First-principles data

PtCd3Ag (Cm) was studied in r²SCAN, where its ρ equals 11.58 g/cm^3, its average nearest-neighbour interatomic distance equals 2.849 Å, its a equals 8.948 Å, its lattice parameter b equals 4.235 Å, its lattice parameter c equals 6.379 Å and its angle between the a and c axes of the conventional cell equals 130.6 °. Ru replacing Pt (Ru<sub>Pt</sub>) in GaNiPtRh (#216) (substituted fraction x = 1/8) was studied in r²SCAN, where its a equals 5.974 Å, its avg. dopant–NN distance (8 neighbors) equals 2.552 Å and its ΔV<sub>atom</sub>/V<sub>atom</sub> equals -0.094 %. MoN<sub>2</sub>V (#25) was studied in r²SCAN, where its calculated E<sub>gap</sub> equals 0.00 eV. Within GGA-PBEsol, Ni<sub>3</sub>Rh(10-10) surface (#194) (8.8 Å thick film) is found to have a WF of 5.08 eV. A sheet of niobium oxide dibromide (#5) (2-layer-thick film) was studied in mTASK, where its calculated minimum direct energy gap equals 1.756 eV. Pb replacing Ga (Pb<sub>Ga</sub>) in GaHf<sub>5</sub> (#65) (substituted fraction x = 1/6) was studied in optB88-vdW, where its DOS within ~0.4 eV of E<sub>F</sub> equals 1.040 states/eV per atom. A (010) film of InTi<sub>4</sub> (~8 Å thick ({001} of the parent tetragonal lattice)) was studied in PBEsol+DMFT, where its largest paramagnetic-state d-shell local moment at long times equals 0.501 Bohr magnetons, its largest instantaneous d-shell magnetic moment equals 1.774 Bohr magnetons and its effective mass enhancement equals 1.326. Within r²SCAN, a neutral H interstitial in CaCoOS (Cmc21) (32-atom cell) is found to have a maximum host-atom displacement of 0.479 Å. PtSbYb (#216) was studied in HISS, where its calculated E<sub>gap</sub> equals 0.00 eV. Neutral Te on the W site (Te<sub>W</sub>) in MoTe<sub>8</sub>TiW<sub>2</sub> (#1) (24 atoms per supercell) was studied in r2SCAN+rVV10, where its DOS within ~0.4 eV of E<sub>F</sub> equals 0.561 states/eV per atom. Within PET-OMat-S+D3(BJ) (machine-learned potential), neutral Hf on the Sn site (Hf<sub>Sn</sub>) (site 1 of 3) in HfS<sub>4</sub>Se<sub>4</sub>Sn<sub>3</sub> (#156) (36-atom supercell, elemental reference states) is found to have a ΔE<sub>f</sub> of -2.78 eV. A (001) film of GeMnY (~14 Å thick, indexed on the ordered crystal's axes, outermost Y replaced by La) was studied in HSE, where its DOS within ~0.2 eV of E<sub>F</sub> equals 0.327 states/eV per atom, its spin polarisation near the Fermi level equals -5.12 % and its max. atomic spin moment m<sub>s</sub> equals 3.906 Bohr magnetons.